First-principles data

W(OH)F4 on W(110) | rev-vdW-DF2 | minimum W(ads)-W(surf) bond distance 2.69 Å | minimum bond length from adsorbed-species fluorine to surface tungsten 2.18 Å | minimum bond length from adsorbed-species oxygen to surface tungsten 2.12 Å | d_max(W-F) within the adsorbate 2.03 Å | r(W–O) within the adsorbate 1.98 Å | r(O–H) within the adsorbate 0.97 Å